{"formula": "Bi3In13", "sg": "#38", "case": "neutral missing bismuth atom (next to 2 Bi and 10 In), 32-atom cell", "xc": "HISS", "density of states within about 0.4 eV of the Fermi energy [states/eV per atom]": 0.398}
{"formula": "BiLa2O2", "sg": "#139", "case": "scandium incorporated on the bismuth sublattice, 1 in 5", "xc": "PBEsol", "density of states within about 0.4 eV of the Fermi energy [states/eV per atom]": 0.263}
{"formula": "In12GaSn3", "sg": "P4/mmm", "case": "neutral In vacancy (site 3 of 5), 32-atom cell", "xc": "PBEsol", "density of states within about 0.4 eV of the Fermi energy [states/eV per atom]": 0.499}
{"formula": "ordered BaIn0.5Ga1.5Ge2", "sg": "#115", "xc": "r²SCAN", "density of states within about 0.4 eV of the Fermi energy [states/eV per atom]": 0.299}
{"formula": "ordered Si0.5Ge0.125Sn0.375", "sg": "#25", "case": "neutral silicon-on-tin antisite defect (next to 1 Ge, 2 Si and 1 Sn), 32-atom cell", "xc": "optB88-vdW", "density of states within about 0.4 eV of the Fermi energy [states/eV per atom]": 0.070}
{"formula": "Au2Nb", "sg": "#191", "case": "tin incorporated on the gold sublattice, 1 in 18", "xc": "v2-sregTM", "density of states within about 0.4 eV of the Fermi energy [states/eV per atom]": 0.608}
{"formula": "CuPd3Ba8", "sg": "#166", "case": "platinum incorporated on the palladium sublattice, 1 in 6", "xc": "r²SCAN", "density of states within about 0.4 eV of the Fermi energy [states/eV per atom]": 0.763}
{"formula": "BiTi", "sg": "#198", "xc": "MS2", "density of states within about 0.4 eV of the Fermi energy [states/eV per atom]": 0.673}